{"formula": "Fe2PrC2", "sg": "I4/mmm, #139", "xc": "DFT-PBEsol", "crystal density [g/cc]": 8.141, "average nearest-neighbour interatomic distance [Å]": 2.103, "a-axis length [Å]": 3.399, "lattice constant c [Å]": 9.770, "average Pr-site bond length (22 nearest neighbors) [Å]": 3.045}
{"formula": "AuMn3Ta2", "sg": "P63/mmc, #194", "xc": "AM05", "DOS near EF (about ±0.4 eV) [states/eV per atom]": 1.003}
{"formula": "Sr2SiGeH12", "sg": "R-3m, #166", "case": "+2.4% isotropic strain within the (0001) plane", "xc": "DFT-r2SCAN", "me* [m_e]": 0.33}
{"formula": "LaSH", "sg": "P-6m2", "case": "at 12 GPa", "xc": "DD-r2SCANH", "theoretical energy band gap [eV]": 3.07}
{"formula": "MoTaCr2C4", "sg": "Pmm2, #25", "case": "uniaxially strained by -0.75% along [010]", "xc": "DFT-r2SCAN", "theoretical energy band gap [eV]": 0.00}
{"formula": "SnTa2O6", "sg": "C2/m, #12", "case": "-1.6% isotropic strain within the (001) plane", "xc": "DFT-PBEsol", "reciprocal of the direction-averaged inverse hole effective mass [m_e]": 1.700, "total energy per atom referenced to zero strain [meV atom⁻¹]": 5.508, "mean in-plane stress σ∥ (positive = tensile) [GPa]": -3.613}
{"formula": "Zn5IrZr", "sg": "P4/mmm, #123", "xc": "DFT-HSE06", "remark": "doubtful: it includes the strain energy of another functional's geometry", "ΔHf [eV atom⁻¹]": -0.31}
{"formula": "Ba2Ni4Sn3Bi", "sg": "P-4m2", "xc": "DFT-PBEsol", "ΔHf [eV atom⁻¹]": -0.38}
{"formula": "In5Br4I", "sg": "C2/m", "case": "+3.6% shear strain between [001] and [010]", "xc": "DFT-HSE06", "theoretical direct gap Eg,dir [eV]": 1.770}
{"formula": "PdCo2Si2", "sg": "P4/mbm, #127", "case": "-1.2% isotropic strain within the (100) plane", "xc": "MACE-MPA-0 (machine-learned potential)", "total energy per atom referenced to zero strain [meV atom⁻¹]": 2.907, "mean in-plane stress σ∥ (positive = tensile) [GPa]": -3.383}
{"formula": "α-mercury(II) sulfide", "case": "sheared by +4.5% between the [1-100] and [11-20] axes", "xc": "GW (G0W0@r2SCAN)", "theoretical direct gap Eg,dir [eV]": 2.795, "measured": "unstrained HgS (P3121): band gap = 2.0 eV (red form)"}
{"formula": "Cd3SSe2", "sg": "P3m1", "xc": "DFT-HSE06", "theoretical direct gap Eg,dir [eV]": 1.605, "reciprocal of the direction-averaged inverse hole effective mass [m_e]": 0.379}
{"formula": "HfAg2Rb2Te4", "sg": "C2/m, #12", "case": "+2% isotropic strain within the (001) plane", "xc": "SOGGA", "total energy per atom referenced to zero strain [meV atom⁻¹]": 4.534, "mean in-plane stress σ∥ (positive = tensile) [GPa]": 1.190}
{"formula": "TaIrCu4", "sg": "F-43m", "xc": "PET-OMAD-S (machine-learned potential)", "longitudinal sound velocity vl (polycrystalline) [km s⁻¹]": 4.967, "aggregate shear-wave velocity VS [km s⁻¹]": 2.554, "Debye temperature ΘD from the average sound velocity [K]": 368.3}
{"formula": "C2H5N3O3", "sg": "Cc", "case": "at 2 GPa", "xc": "HISS", "me* [m_e]": 1.93}
{"formula": "Nb3TaY2Ge4", "sg": "C222, #21", "xc": "DFT-r2SCAN", "V/N [Å^3/atom]": 19.5}
{"formula": "WGe2 (tungsten digermanide)", "sg": "I4/mmm, #139", "case": "-2.4% isotropic strain within the (110) plane", "xc": "DFT-r2SCAN", "relative change in the (110) interplanar spacing [%]": 0.836}
{"formula": "Pd3Mn3Fe", "sg": "Cm, #8", "xc": "DFT-PBEsol", "remark": "not the ground state", "V/N [Å^3/atom]": 14.0}
{"formula": "In3Cu12Fe", "sg": "P4/mmm, #123", "case": "ε = +4.5% along [100], all other strain components zero", "xc": "DFT-PBEsol", "average nearest-neighbour interatomic distance [Å]": 2.596, "shortest bond length from Fe to its first coordination sphere [Å]": 2.470, "maximum first-shell Fe–neighbour separation r_max [Å]": 2.741}
{"formula": "Zn5CdS6", "sg": "R3, #146", "case": "uniaxially strained by +4.5% along [11-20]", "xc": "DFT-HSE06", "a-axis length [Å]": 6.728, "lattice constant c [Å]": 18.89, "crystal density [g/cc]": 4.128, "average nearest-neighbour interatomic distance [Å]": 2.371, "shortest bond length from S to its first coordination sphere [Å]": 2.344, "maximum first-shell S–neighbour separation r_max [Å]": 2.542}
{"formula": "Ru3Cr", "sg": "Pmmn, #59", "xc": "DFT-PBEsol", "incompressibility [GPa]": 327}
{"formula": "Ta3CP", "sg": "Cmcm, #63", "xc": "SevenNet-l3i5 (machine-learned potential)", "shear modulus (VRH average) [GPa]": 78.32, "polycrystalline Young's modulus (Hill) [GPa]": 209.6, "Poisson's ratio (Hill)": 0.338, "longitudinal sound velocity vl (polycrystalline) [km s⁻¹]": 4.840, "aggregate shear-wave velocity VS [km s⁻¹]": 2.395, "Debye temperature ΘD from the average sound velocity [K]": 330.2}
{"formula": "Pt3Te2", "sg": "R32", "case": "-1.5% biaxial strain in the (11-20) plane", "xc": "DFT-r2SCAN", "V/N [Å^3/atom]": 21.0}
{"formula": "CsGeO6Br", "sg": "P312", "xc": "DFT-PBEsol", "single-crystal elastic constant C44 [GPa]": 13.98, "Poisson's ratio (Hill)": 0.297, "longitudinal sound velocity vl (polycrystalline) [km s⁻¹]": 4.691, "aggregate shear-wave velocity VS [km s⁻¹]": 2.521, "Debye temperature ΘD from the average sound velocity [K]": 334.4}